First-principles data

Al3Ga5As2Sb6 in Pm, neutral Al vacancy defect (VAl) (next to 2 As and 2 Sb), 32-atom supercell, referenced to the pure elements
functional: PET-OMat-S+D3(BJ) (machine-learned potential)
ΔEf: 2.49 eV

Al4TiHf in F-43m, neutral Ti on the Hf site (TiHf), 48-atom supercell, referenced to the pure elements
functional: MACE-MPA-0 (machine-learned potential)
ΔEf: 0.37 eV